formula  space group  system  functional  result
Fe₂Sr₃O₅ (011) surface  Immm  a half layer of O termination above Fe, O and Sr  r2SCAN+U  vertical relaxation of surface oxygen (negative towards the centre of the slab) 0.09 Å
PtNi (001) surface  I4₁/amd  PtNi termination above PtNi  DFT (r2SCAN)  vertical relaxation of surface nickel (negative towards the centre of the slab) -0.12 Å; vertical relaxation of surface platinum (negative towards the centre of the slab) -0.01 Å